bare Si(111), with adatoms and rest atoms (2×2), C atom (bonded to 3 H and C) of intact adsorbed EtOH, coverage 0.65 per nm² by HSE06 ΔSCF on r2SCAN+rVV10 geometries (remark: not checked against measurements; the real surface's full reconstruction is left out) → C 1s chemical shift relative to C bonded to 3 H and C in gas-phase EtOH -0.10 eV
a shorted capacitor of polar (Pca21) Hf0.5Zr0.5O2 (001) between Ti-ended TiN(111) electrodes, 8 cation planes thick, ordered alloy, rock-salt TiN strained to fit the film, abrupt single-domain model, polarization counted from cubic fluorite, with Ta in place of all the outermost cations and 1/2 O added for each outermost cation at its top interface, at the top electrode by PBEsol with a finer k-mesh on r2SCAN+rVV10 geometries (remark: the same calculation in r2SCAN+rVV10 missed its lab check; includes any change in the interface's bonding) → ΔΦ$_{B}$ for electrons (P away from electrode − P toward electrode) 0.15 eV